ThCu2Si2 (I4/mmm): theory against experiment

Lattice constant a
- measured: 4.104 Å (ThCr2Si2 type, X-ray diffraction)
- calculated, DFT-r2SCAN: 4.119 Å
- calculated, DFT-PBEsol: 4.082 Å

Lattice constant c
- measured: 9.864 Å (ThCr2Si2 type, X-ray diffraction)
- calculated, DFT-r2SCAN: 9.743 Å
- calculated, DFT-PBEsol: 9.701 Å